Simulation summary

| Formula | Symmetry | System | Method | Result |
|---|---|---|---|---|
| ordered Si0.5Ge0.5 | P-6m2 | silicon-site aluminum, under +0.8% of biaxial strain in the (0001) plane, 4.17% Al | r2SCAN | cell length a 3.938 Å; lattice constant c 6.456 Å; average of the 4 shortest interatomic distances from the doping site 2.449 Å; ΔV_atom/V_atom 0.212 % |
| La2Ru6InSi3 | Pmm2 | - | PBEsol | cell length a 3.692 Å; cell parameter along the b axis 5.585 Å; lattice constant c 10.09 Å |
| RhIrO4 | Pmn21 | oxygen-site nitrogen (next to 3 Rh), 12.5% N | PBEsol | cell length a 3.113 Å; cell parameter along the b axis 8.981 Å; lattice constant c 4.492 Å; average of the 3 shortest interatomic distances from the doping site 1.904 Å; ΔV_atom/V_atom 0.309 % |
| TaPO | P21/c | - | PBE | cell length a 5.953 Å; cell parameter along the b axis 5.676 Å; lattice constant c 5.220 Å; ρ_calc 8.684 g/cm3; mean nearest-neighbour distance 2.181 Å; conventional unit cell angle β 98.72 degrees |
| In2AlPAs2 | P3m1 | Pb substituting for In (next to 1 As and 3 P), 1 in 8 | PBE | cell length a 4.241 Å; lattice constant c 10.40 Å; average of the 4 shortest interatomic distances from the doping site 2.756 Å; ΔV_atom/V_atom 2.174 % |
| Sc5InN6 | Cmmm | - | PBE | cell length a 4.551 Å; cell parameter along the b axis 13.67 Å; lattice constant c 4.551 Å; ρ_calc 4.968 g/cm3; mean nearest-neighbour distance 2.244 Å; shortest interatomic distance d_min 2.193 Å |
| alpha-Zr | P63/mmc | Hf substituting for Zr, 4.17% Hf | r2SCAN | cell length a 3.244 Å; lattice constant c 5.142 Å; average of the 12 shortest interatomic distances from the doping site 3.201 Å; ΔV_atom/V_atom -0.316 % |
| Sn2S2SeTe | P3m1 | - | PBE+D3(BJ) | cell length a 3.791 Å; lattice constant c 12.19 Å |